Simulation summary

When YNiSi2 in Cmcm, No. 63 is calculated with PBEsol, the magnetic moment is 0.00 μB/atom.

When MgHg in Pm-3m is calculated with r²SCAN, the magnetic moment is 0.00 μB/atom.

We ran r²SCAN on magnesium indium selenide (MgIn2Se4) in R-3m, No. 166 and found that its magnetic moment is 0.00 μB/atom.

When HgZnF3 in P-31m, No. 162 is calculated with r²SCAN, the magnetic moment is 0.00 μB/atom.